- C40 MoSi₂: r2SCAN meta-GGA bulk modulus 222 GPa; vs experimental value: MoSi2 (I4/mmm): bulk modulus = 210 GPa
- Cu2HgSiTe3S (Cm): r²SCAN+rVV10 bulk modulus 60 GPa
- kesterite-type Cu₂ZnSiSe₄: r²SCAN+rVV10 bulk modulus 75 GPa
- orthorhombic Cu2 K2 Te4 Zr1 (No. 42): r²SCAN+rVV10 bulk modulus 31 GPa
- tetragonal C2 Hf1 Nb1 (No. 123): r2SCAN meta-GGA bulk modulus 279 GPa
- Bi2(SeO4)(TeO3)2 (C2/c): r2SCAN meta-GGA bulk modulus 36 GPa
- hexagonal As1 Ti1 (No. 194): r2SCAN meta-GGA bulk modulus 127 GPa
- Zn3MnFe8O16 (P-4m2): r²SCAN+U bulk modulus 181 GPa
- GeI2F2 (C2/c): r²SCAN+rVV10 bulk modulus 10 GPa
- L12 Ni3Ge (Pm-3m): r2SCAN meta-GGA bulk modulus 217 GPa
- orthorhombic Ag1 N1 Y3 (No. 74): r2SCAN meta-GGA bulk modulus 91 GPa
- kesterite Ag₂ZnSnS₄: r2SCAN meta-GGA bulk modulus 61 GPa
- monoclinic Ag2 Ge1 Hg1 Se1 Te3 (No. 8): r²SCAN+rVV10 bulk modulus 38 GPa
- Mn2Sn3O8 (C2/m): r²SCAN+U bulk modulus 131 GPa
- monoclinic Hf1 Ni3 P2 (No. 12): r2SCAN meta-GGA bulk modulus 206 GPa
- Bi3Ir3O11 (Pn-3): r2SCAN meta-GGA bulk modulus 153 GPa
- CeCoSb2 (P4/nmm): r2SCAN meta-GGA bulk modulus 50 GPa
- Hf15AuC8N8 (P1): r2SCAN meta-GGA bulk modulus 247 GPa
- monoclinic Co1 Fe15 P64 (No. 5): r2SCAN meta-GGA bulk modulus 144 GPa
- tetragonal Ga1 Y1 Zr2 (No. 123): r2SCAN meta-GGA bulk modulus 81 GPa
- rhombohedral Eu1 O2 Sr1 (No. 166): r2SCAN meta-GGA bulk modulus 98 GPa
- Y3Ni6Zn2 (Im-3m): r²SCAN+rVV10 bulk modulus 114 GPa
- Cu13Si2 (Cmcm): r2SCAN meta-GGA bulk modulus 165 GPa
- orthorhombic Ga1 Nb1 Ti2 (No. 63): r2SCAN meta-GGA bulk modulus 138 GPa
- monoclinic Ag16 Cu1 Hg7 O32 Si8 (No. 3): r2SCAN meta-GGA bulk modulus 70 GPa
- FeGa11Se30 (P1): r²SCAN+rVV10 bulk modulus 21 GPa
- orthorhombic Sc2 Sn1 Te4 (No. 62): r²SCAN+rVV10 bulk modulus 43 GPa
- hexagonal Cu3 La1 Ni2 (No. 191): r2SCAN meta-GGA bulk modulus 126 GPa
- monoclinic Au1 I3 Rb1 (No. 12): r²SCAN+rVV10 bulk modulus 15 GPa
- Mg2CdS3 (Cc): r²SCAN+rVV10 bulk modulus 61 GPa
- tetragonal perovskite CsPbIBr₂ (No. 127): r2SCAN meta-GGA bulk modulus 19 GPa
- tetragonal O2 Se1 (No. 135): r²SCAN+rVV10 bulk modulus 32 GPa